Simulation summary

At the r2SCANh level, In2Ga2B4As5P3 in P1 (remark: doubtful: it includes the strain energy of another functional's geometry) shows a ΔE_mix vs. Cm InGaB2As4 and Cm InGaB2P4 of -2.162 meV per atom.